- ideal fcc Cu crystal, pulled normal to (551) at 0 K with the lateral lattice held and no shear, in its smallest cell, which allows no slip, tension positive: PBEsol normal traction at 18% strain 21.2 GPa, normal traction at 21% strain 22.1 GPa, normal traction at 24% strain 22.7 GPa, normal traction at 27% strain 22.9 GPa, normal traction at 30% strain 22.9 GPa, normal traction at 33% strain 23.0 GPa